When O(ads) on Ir(111) predosed with O to 5.8 atoms per nm² (A = 1.03 nm²) is calculated with rev-vdW-DF2, the Bader charge on the adsorbate (net) is -0.76 e, the ΔΦ (after minus before adsorption) is 0.04 eV and the ω_max of the adsorbate (harmonic) is 485 cm⁻¹.
We ran r2SCAN+rVV10 on atomic H adsorbed on bare InAs(110) (coverage 0.64 per nm²) and found that its Bader charge on the adsorbate (net, positive for electron loss) is -0.22 e, its adsorption-induced vacuum level shift is -0.09 eV and its absolute net spin population of the adsorbate from Hirshfeld analysis is 0.00 Bohr magnetons.
When BMe3 adsorbed on hydroxylated monoclinic ZrO2(-111), with 4.5 bridging OH per nm² (coverage 0.75 per nm², intact) is calculated with r2SCAN+rVV10 (remark: a bond of the surface opens), the Bader charge on the adsorbate (net, positive for electron loss) is -0.01 e and the adsorption-induced vacuum level shift is 0.04 eV.
When W(CO)6 adsorbed on α-quartz SiO2(0001) with 9.7 × 10¹⁴ geminal silanols per cm² (coverage 0.70 × 10¹⁴ cm⁻², molecular state) is calculated with r2SCAN+rVV10, the Bader charge on the adsorbate (net, positive for electron loss) is -0.01 e and the adsorption-induced vacuum level shift is -0.07 eV.
We ran r2SCAN+rVV10 on ZnEt2 adsorbed on hydroxylated wurtzite ZnO(10-10), with 3.0 terminal OH, 3.0 bridging OH and 3.0 H2O per nm² (coverage 0.75 per nm², intact) and found that its Bader charge on the adsorbate (net, positive for electron loss) is -0.01 e and its adsorption-induced vacuum level shift is 0.17 eV.
We ran rev-vdW-DF2 on CH3CHC/β-Mo2N(001) (mixed Mo/N termination) and found that its Bader charge on the adsorbate (net) is -1.04 e, its adsorbate-induced work function change, one adsorbate per 1.08 nm² is -0.07 eV and its ω_max of the adsorbate (harmonic) is 2984 cm⁻¹.
We ran r2SCAN+rVV10 on imidazole adsorbed on bare TiN(100) (coverage 0.86 per nm², intact) and found that its Bader charge on the adsorbate (net, positive for electron loss) is -0.01 e and its change in surface work function due to the adsorbate is -1.24 eV.
We ran r2SCAN+rVV10 on aniline adsorbed on AlN(0001), with NH2 on three in four of the top Al atoms and NH3 on the rest (coverage 1.00 × 10¹⁴ cm⁻², molecular state) (remark: the slab has an unscreened polarization field) and found that its Bader charge on the adsorbate (net, positive for electron loss) is 0.01 e and its adsorption-induced vacuum level shift is 0.62 eV.
When SiMe3(OMe) adsorbed on Ru(0001), with a full layer of H in fcc hollows (coverage 0.99 × 10¹⁴ cm⁻², molecular state) is calculated with r2SCAN+rVV10, the Bader charge on the adsorbate (net, positive for electron loss) is -0.02 e and the change in surface work function due to the adsorbate is -0.41 eV.
When adsorbed TiCl4 on fluorinated bixbyite-phase Y2O3(111) with a bridging F density of 3.1 nm⁻² (coverage 0.52 × 10¹⁴ cm⁻², molecular state) is calculated with r2SCAN+rVV10 (remark: partly dissociated, with a bond stretched by over 18%; a bond of the surface opens), the Bader charge on the adsorbate (net, positive for electron loss) is -0.57 e and the adsorption-induced vacuum level shift is 1.12 eV.
When SiF4 adsorbed on fluorinated monoclinic HfO2(001) with 7.6 bridging F per nm² (coverage 0.95 × 10¹⁴ cm⁻², molecular state) is calculated with r2SCAN+rVV10 (remark: one of several forms of this termination; the surface is metastable, as it has a lower form; at best metastable, as a reacted form is lower in r2SCAN+rVV10), the Bader charge on the adsorbate (net, positive for electron loss) is 0.03 e and the adsorption-induced vacuum level shift is 0.58 eV.
When CHCHC adsorbed on the Si-terminated (112) surface of tetragonal WSi2 is calculated with rev-vdW-DF2, the Bader charge on the adsorbate (net) is -2.23 e, the adsorbate-induced work function change, one adsorbate per 1.24 nm² is -0.21 eV and the ω_max of the adsorbate (harmonic) is 3058 cm⁻¹.
When the SiF3 adsorbate on Mo(321) is calculated with rev-vdW-DF2, the Bader charge on the adsorbate (net) is -0.78 e, the adsorbate-induced work function change, one adsorbate per 1.11 nm² is 0.35 eV and the ω_max of the adsorbate (harmonic) is 793 cm⁻¹.
We ran rev-vdW-DF2 on Ru(CH3NC(CH3)NCH2)(Me-amd)(CO)2 adsorbed on Al-terminated RuAl(100) (Me-amd: N,N'-dimethylacetamidinate) (remark: some starts fell apart, so it may be short-lived) and found that its Bader charge on the adsorbate (net) is -3.14 e, its adsorbate-induced work function change, one adsorbate per 1.61 nm² is 0.03 eV and its ω_max of the adsorbate (harmonic) is 3102 cm⁻¹.
When O3 adsorbed on bare Ge(100), with buckled dimers (p(2×2)) (coverage 0.78 per nm², intact) is calculated with r2SCAN+rVV10 (remark: at best metastable, as a reacted form is lower in r2SCAN+rVV10), the Bader charge on the adsorbate (net, positive for electron loss) is -1.24 e and the adsorption-induced vacuum level shift is 0.57 eV.
When the SF4 adsorption complex on clean Cu(111) (coverage 1.14 × 10¹⁴ cm⁻², molecular state) is calculated with r2SCAN+rVV10, the Bader charge on the adsorbate (net, positive for electron loss) is -0.26 e and the change in surface work function due to the adsorbate is 0.03 eV.
When BF3 precursor or reactant on an unpassivated β-Ga2O3(010) surface (coverage 0.73 × 10¹⁴ cm⁻², molecular state) is calculated with r2SCAN+rVV10 (remark: the surface is metastable, as it has a lower form), the Bader charge on the adsorbate (net, positive for electron loss) is 0.02 e and the adsorption-induced vacuum level shift is 0.28 eV.
When AlMe2Cl adsorbed on fluorinated rutile GeO2(110), with 5.6 terminal F and 5.6 bridging F per nm² (coverage 0.93 × 10¹⁴ cm⁻², molecular state) is calculated with r2SCAN+rVV10 (remark: the gap nearly closes, so it's sensitive to the cell and method; at best metastable, as a reacted form is lower in r2SCAN+rVV10), the Bader charge on the adsorbate (net, positive for electron loss) is 0.43 e, the adsorption-induced vacuum level shift is -0.58 eV and the absolute net spin population of the adsorbate from Hirshfeld analysis is 0.39 Bohr magnetons.
We ran rev-vdW-DF2 on SiI2N(C(CH3)(NCH(CH3)2))(CH(CH3)2) adsorbed on Si-terminated CoSi2(111) and found that its Bader charge on the adsorbate (net) is -0.33 e, its adsorbate-induced work function change, one adsorbate per 1.49 nm² is -0.95 eV and its ω_max of the adsorbate (harmonic) is 3126 cm⁻¹.
When the C2H5 adsorbate on W(110) is calculated with rev-vdW-DF2, the Bader charge on the adsorbate (net) is -0.50 e, the adsorbate-induced work function change, one adsorbate per 1.14 nm² is -0.61 eV and the ω_max of the adsorbate (harmonic) is 3038 cm⁻¹.
When enol-Hacac adsorbed on clean MgO(100) (coverage 0.71 × 10¹⁴ cm⁻², molecular state) is calculated with r2SCAN+rVV10 (remark: at best metastable, as a reacted form is lower in r2SCAN+rVV10), the Bader charge on the adsorbate (net, positive for electron loss) is -0.08 e and the adsorption-induced vacuum level shift is -0.64 eV.
We ran r2SCAN+rVV10 on SiHCl3 on an initially clean (110) surface of NiAl (coverage 1.08 × 10¹⁴ cm⁻², molecular state) (remark: at best metastable, as a reacted form is lower in r2SCAN+rVV10) and found that its Bader charge on the adsorbate (net, positive for electron loss) is -0.05 e and its change in surface work function due to the adsorbate is -0.44 eV.
We ran r2SCAN+rVV10 on adsorbed C2H4 on β-Si3N4(0001) with surface densities of 6.0 nm⁻² NH2 and 6.0 nm⁻² NH (coverage 0.67 × 10¹⁴ cm⁻², molecular state) and found that its Bader charge on the adsorbate (net, positive for electron loss) is -0.01 e and its adsorption-induced vacuum level shift is 0.02 eV.
We ran rev-vdW-DF2 on OSiO adsorbate on Al-terminated γ-TiAl (110) and found that its Bader charge on the adsorbate (net) is -2.55 e, its adsorbate-induced work function change, one adsorbate per 1.37 nm² is -0.02 eV and its ω_max of the adsorbate (harmonic) is 589 cm⁻¹.
We ran r2SCAN+rVV10 on TiCl4 adsorbed on 4H-SiC(000-1), with one H on each top C atom (coverage 1.02 per nm², intact) (remark: the gap nearly closes, so it's sensitive to the cell and method) and found that its Bader charge on the adsorbate (net, positive for electron loss) is -0.09 e and its adsorption-induced vacuum level shift is 0.44 eV.
We ran rev-vdW-DF2 on AlH3Br on the Al-terminated (110) surface of Al3Ta and found that its Bader charge on the adsorbate (net) is -1.48 e, its adsorbate-induced work function change, one adsorbate per 1.4 nm² is 0.35 eV and its ω_max of the adsorbate (harmonic) is 1325 cm⁻¹.
We ran r2SCAN+rVV10 on GaMe3 adsorbed on bare hexagonal La2O3(0001) (coverage 0.83 × 10¹⁴ cm⁻², molecular state) and found that its Bader charge on the adsorbate (net, positive for electron loss) is -0.11 e and its adsorption-induced vacuum level shift is 0.30 eV.
We ran rev-vdW-DF2 on O atom adsorbed on IrSi(011), Si-terminated, in the setting with b < a < c and found that its Bader charge on the adsorbate (net) is -1.27 e, its adsorbate-induced work function change, one adsorbate per 1.57 nm² is 0.24 eV and its ω_max of the adsorbate (harmonic) is 739 cm⁻¹.
We ran r2SCAN+rVV10 on EtOH adsorbed on Si(100)-(2×1), with one F on each dimer atom (coverage 0.85 × 10¹⁴ cm⁻², molecular state) and found that its Bader charge on the adsorbate (net, positive for electron loss) is 0.05 e and its adsorption-induced vacuum level shift is -0.80 eV.
We ran rev-vdW-DF2 on Cu(P(CH3)3) adsorbed on Al-terminated θ-CuAl2(001) and found that its Bader charge on the adsorbate (net) is -0.56 e, its adsorbate-induced work function change, one adsorbate per 1.46 nm² is -0.83 eV and its ω_max of the adsorbate (harmonic) is 3035 cm⁻¹.
We ran r2SCAN+rVV10 on Zr(NEtMe)4 adsorbed on bare bixbyite In2O3(111) (coverage 0.56 per nm², intact) and found that its Bader charge on the adsorbate (net, positive for electron loss) is 0.19 e and its adsorption-induced vacuum level shift is -0.85 eV.
We ran rev-vdW-DF2 on the CCHCHC adsorbate on Rh(211) and found that its Bader charge on the adsorbate (net) is -0.65 e, its adsorbate-induced work function change, one adsorbate per 1.07 nm² is -0.37 eV and its ω_max of the adsorbate (harmonic) is 3040 cm⁻¹.